DFT results

formula & symmetry & case & theory & lattice mismatch strain with Si(001) at the best simple match [%] & epitaxial strain on silicon (001) at the optimal symmetry-conserving lattice match [%] & lattice mismatch strain with Si(001) for the best simple match that retains symmetry [%] & area of the smallest cell lattice-matched to silicon (001) to within 2% [Å²] \\
\hline
Na$_2$TlW$_2$Mo$_2$O$_{12}$ & P4$_2$/nnm & substrate: Si(001) & r2SCAN & 0.8 & 0.8 & 0.8 & 59 \\